First-principles data

PBE0-D3(BJ)//ωB97X-D3(BJ) run on gas-phase ion-pair formation e⁻ + MnCp(CO)2(NCMe) → Mn(CO)2(NCMe)⁺ (rearranged) + Cp⁻ + e⁻, NCMe: acetonitrile (remark: not checked against measurements) finished: thermochemical reaction threshold ΔE(0 K) = 7.38 eV
detailed balance with unit sticking on rev-vdW-DF2 run on N2 adsorbed on Al-terminated D023-ZrAl3(110) (remark: this method missed its lab check on binding energies) finished: log10 of the rate constant for desorption in s⁻¹ at 200 °C = 8.9, log10 of the rate constant for desorption in s⁻¹ at 300 °C = 10.3, log10 of the rate constant for desorption in s⁻¹ at 400 °C = 11.2
rev-vdW-DF2 run on one Na adatom on H-terminated Ru(0001) with H in every fcc hollow (remark: the same calculation in r2SCAN+rVV10 missed its lab check on barriers) finished: ΔE_hop, easy direction = 0.102 eV
RPBE//r2SCAN+rVV10 run on initially bare m-WO3(001) after substitution of 0.9 O/nm² by 2 Cl per O removed, reaction O(surface) + 2 HCl(g) → 2 Cl(surface) + H2O(g), 1.08 nm² supercell (remark: not checked against measurements) finished: mean ΔE_rxn from zero up to this coverage = 0.58 eV
G0W0 from r2SCAN + r2SCAN relaxation energies run on HZO (P2_1, #4), Ce_Hf center, ordered alloy (remark: less sure for a partly filled d or f shell; the host's gap may be too narrow; not converged with the cell's size; not checked against measurements) finished: (0/−1) charge transition level above the VBM = 3.50 eV
HISS run on alpha-alumina (R-3c, #167), Be_Al center, total spin moment of 2 μB in the +1 charge state and 1 μB in the 0 charge state (remark: such values missed their lab check) finished: lattice relaxation energy in charge state +1, starting from the relaxed structure of charge state 0 = 1.50 eV, Huang-Rhys parameter for charge state +1, from the relaxed geometry of charge state 0 = 22, effective vibrational energy ħΩ of the charge +1 state along the +1/0 configuration coordinate = 62 meV, lattice relaxation energy in charge state 0, starting from the relaxed structure of charge state +1 = 1.62 eV, Huang-Rhys parameter for charge state 0, from the relaxed geometry of charge state +1 = 22, effective vibrational energy ħΩ of the charge 0 state along the +1/0 configuration coordinate = 66 meV
rev-vdW-DF2 run on the reaction cyclo[C(CH3)(SiCl)CHCHCHCH]* → (MeCp)* + SiCl* on Si-terminated PtSi(011) (axes b < a < c) finished: length of the breaking C-Si bond in the transition state = 2.87 Å, transition-state imaginary-mode wavenumber with immobile slab atoms, sign dropped = 115 cm-1, net Bader charge on the adsorbate in the activated complex = -0.63 e, zero-point energy correction to the forward activation energy = -0.05 eV
r²SCAN run on interstitial H near the interface of SiO2 on the polar faces of 4H-SiC, d = 3.1 Å into a-SiO2, interface 2 (4H-SiC C face, (000-1)), 1O bonded at charge +1, 1O bonded at charge -1 (remark: one site in one model; its rebonding leaves an atom further out short of a bond; the H stays a proton, with its electrons on the stack's own atoms; the same calculation in HSE06 missed its lab check) finished: Fermi level above the 4H-SiC VBM at which charge states 0 and -1 have equal formation energy = 1.57 eV
ωB97X-D3(BJ) run on transition state for the gas-phase protolysis reaction W(NH2)Cl5 + NH3 → W(NH2)2Cl4 + HCl, on the singlet potential energy surface finished: magnitude of the imaginary vibrational frequency = 858 cm-1, Hirshfeld fragment charge (first reactant) = -0.13 e
harmonic transition-state theory on optB88-vdW//rev-vdW-DF2 run on WOF4* → WOF3* + F* on H-precovered, Si-terminated tetragonal WSi2(112) (7.2 H/nm²), supercell area of 1.24 nm² (remark: the same calculation in rev-vdW-DF2 missed its lab check on clean surfaces' barriers; the barrier may be too high, as the path starts above the reactants' lowest state; the layer rearranges into a higher form than its reference, and a lower one may exist; may be too fast, as any rise to the separated fragments isn't counted) finished: log10 k_f(200 °C) in s⁻¹ = 5.3, log10 k_f(300 °C) in s⁻¹ = 6.5, log10 k_f(400 °C) in s⁻¹ = 7.4
ωB97M-V//r2SCAN+rVV10 run on (10-10) surface of LaCl3, reaction La(tfac)2* + Cl* → La vacancy + LaCl(tfac)2(g) (tfac = trifluoroacetylacetonate) at a top La atom (originally bonded to 8 Cl), 1.96 nm² supercell (remark: not checked against measurements) finished: ΔE_des of the etch product = 4.99 eV
G0W0@ωB97X-D3(BJ)//ωB97X-D3(BJ) run on gaseous c-C5F10, name: decafluorocyclopentane finished: E_B of occupied level 7 (numbered from the HOMO, degenerate levels grouped) = 18.0 eV, E_B of occupied level 8 (numbered from the HOMO, degenerate levels grouped) = 19.8 eV
HSE06 run on interstitial oxygen close to the interface of amorphous Al2O3 with the (001) face of In2O3 in the bixbyite structure, 0.0 Å into the amorphous Al2O3 from interface 2, bonded to 2 Al + 1 O at charge +2, bonded to 4 In at charge -2 (remark: one site in one model; its depth differs with its charge; this method missed its lab check) finished: spacing of the (q/q−1) and (q+1/q) charge transition levels, U_eff = ε(q/q−1) − ε(q+1/q), at q = 0 = 2.10 eV
PBEsol (partly with r2SCAN force constants) + T-matrix and Boltzmann transport run on 4H-silicon carbide, Pd_C center, 4H polytype, C(h) site, q = 0, defect concentration 1×10²⁰ cm⁻³ (remark: the same calculation in r2SCAN missed its lab check; from a small supercell, whose images affect the defect strongly) finished: avg. phonon-defect relaxation rate 1/τ_def (f = 2 THz) = 3.4 ns⁻¹, avg. phonon-defect relaxation rate 1/τ_def (f = 3 THz) = 370 ns⁻¹, avg. phonon-defect relaxation rate 1/τ_def (f = 4 THz) = 270 ns⁻¹, avg. phonon-defect relaxation rate 1/τ_def (f = 6 THz) = 73 ns⁻¹, avg. phonon-defect relaxation rate 1/τ_def (f = 8 THz) = 130 ns⁻¹, avg. phonon-defect relaxation rate 1/τ_def (f = 12 THz) = 140 ns⁻¹
TASK on r2SCAN geometries run on germanium (space group Fd-3m) substitutionally doped with oxygen to 6.8×10²⁰ atoms/cm³ (1.56 atomic percent), periodic array of neutral dopants, at the undoped r2SCAN lattice, site symmetry mm2, no spin-orbit coupling, conduction band edge taken at L (remark: not checked against measurements; another form is close in energy, and other methods may prefer it; its carriers are neither clearly free nor bound) finished: height of the zone-center valley above the bottom of the conduction band in the pure host = -0.077 eV, doping-induced shift of the Γ valley relative to the conduction band edge = -0.013 eV, Δ-valley energy at 0.81 Γ–X relative to the CBM (undoped) = 0.439 eV, Δ-valley shift with respect to the CB edge due to doping (valley at 0.81 of Γ→X) = 0.007 eV
r2SCAN+rVV10 run on superlattice of alternating (110) layers of perovskite SrTiO3 and SrSnO3, 1/1 cation-layer stacking, stress-free (remark: not checked against measurements) finished: ΔE_f w.r.t. 0.5 SrTiO3 + 0.5 SrSnO3 (both perovskite) = 53.1 meV per formula unit